First-principles data

formula & theory & remark & result \\
\hline
the reaction SiHCH2CHCH2* → SiCH2CHCH2* + H* on Ni/Si-terminated NiSi(111) & rev-vdW-DF2 & this method missed its lab check; the surface itself rearranges; the saddle is mainly another motion than the bond's breaking & activation barrier from the adsorbed reactant 0.76 eV \\
loss of one Br atom from adsorbed SiBr$_4$ to the surface, forming SiBr$_3$* and Br*, on Si-terminated NbSi$_2$(10$\bar{1}$2) & r2SCAN+rVV10//rev-vdW-DF2 & the same calculation in rev-vdW-DF2 missed its lab check & activation barrier from the adsorbed reactant 0.37 eV; energy of the transition state relative to the gas-phase reactant -0.14 eV \\
CHNC* → CH* + CN* on Ni-terminated δ-Ni$_2$Si(100) (lattice parameters b < a < c) & r2SCAN+rVV10//rev-vdW-DF2 & the same calculation in rev-vdW-DF2 missed its lab check & activation barrier from the adsorbed reactant 0.50 eV \\
CH$_3$N(ads) → CH$_2$N(ads) + H(ads) on Al$_3$Sc(111) with mixed Al/Sc termination & optB88-vdW//rev-vdW-DF2 & the same calculation in rev-vdW-DF2 missed its lab check & activation barrier from the adsorbed reactant 0.98 eV \\
splitting of surface-bound CH$_3$NCH$_2$ into surface-bound CH$_2$NCH$_2$ and one hydrogen adatom on the molybdenum/silicon-terminated (110) face of tetragonal MoSi$_2$ & RPBE//rev-vdW-DF2 & - & activation barrier from the adsorbed reactant 1.04 eV; energy of the transition state relative to the gas-phase reactant 0.02 eV \\
reaction Co(EtCp)2* → Co(cyclo[C(CHCH3)CHCHCHCH])(EtCp)* + H* on Al/Co-terminated CoAl(110) & rev-vdW-DF2 & this method missed its lab check & activation barrier from the adsorbed reactant 0.62 eV; energy of the transition state relative to the gas-phase reactant -1.11 eV \\
CH$_2$CH(ads) → CH$_2$(ads) + CH(ads) on Al-terminated theta-CuAl$_2$(001) & r2SCAN+rVV10//rev-vdW-DF2 & the same calculation in rev-vdW-DF2 missed its lab check & activation barrier from the adsorbed reactant 1.70 eV \\
the reaction AlH(CH3)Cl* → Al(CH3)Cl* + H* on Al-terminated γ-TiAl(110) & r2SCAN+rVV10//rev-vdW-DF2 & the same calculation in rev-vdW-DF2 missed its lab check; the slab's lower magnetic state isn't used & activation barrier from the adsorbed reactant 0.05 eV; energy of the transition state relative to the gas-phase reactant -1.95 eV \\
dissociation of adsorbed HCOOH into adsorbed COOH and H on Ru(0001) & RPBE//rev-vdW-DF2 & - & activation barrier from the adsorbed reactant 0.55 eV; energy of the transition state relative to the gas-phase reactant 0.36 eV \\
SiH$_2$F$_2$(ads) → SiH$_2$F(ads) + F(ads) on C54-TiSi$_2$(131) (Si/Ti termination, a < b < c) & RPBE//rev-vdW-DF2 & - & activation barrier from the adsorbed reactant 0.21 eV; energy of the transition state relative to the gas-phase reactant -0.35 eV \\
dissociation of adsorbed HCOOH into adsorbed CHOH and O on Mo(110) & RPBE//rev-vdW-DF2 & - & activation barrier from the adsorbed reactant 0.39 eV; energy of the transition state relative to the gas-phase reactant -0.28 eV \\
the reaction CH3CH2CH3* → CH3CH2CH2* + H* on Ir(211) & optB88-vdW//rev-vdW-DF2 & the same calculation in rev-vdW-DF2 missed its lab check & activation barrier from the adsorbed reactant 0.38 eV; energy of the transition state relative to the gas-phase reactant -0.19 eV \\